Simulation summary

When tetragonal NiBi4(100) surface [P4/nbm] (slab thickness = 6.5 Å) is calculated with HSE06, the work function φ is 3.94 eV.
When the (100) surface of PbSe2 [I4/mcm] (6.4 Å film) is calculated with PBEsol, the work function φ is 4.87 eV.
Measurements on SiC (phase not stated) find a work function of 3.5 eV (apparent (Richardson) work function, thermionic emission). When a (010) slab of orthorhombic silicon carbide (SiC) [Amm2] (slab thickness = 9.4 Å) is calculated with r2SCAN+rVV10, the work function φ is 4.56 eV.
When trigonal La2Pd6In(10-11) surface [P-3m1] (slab thickness = 11.6 Å) is calculated with PBEsol, the work function φ is 2.91 eV.
When monoclinic Ni3AgSn2Bi(010) surface [Cm] (slab thickness = 10.4 Å) is calculated with LDA, the work function φ is 4.68 eV.
We ran r2SCAN+SOC on tetragonal Pd3CuIn2(101) surface [P4/mmm] (slab thickness = 9.2 Å) and found that its work function φ is 4.27 eV.
We ran AM05 on a (111) thin film of YSn3 (slab thickness of about 11 Å) and found that its work function φ is 3.61 eV.
We ran PBEsol on orthorhombic RuNiCu(010) surface [Imm2] (slab thickness = 7.2 Å) and found that its work function φ is 5.10 eV.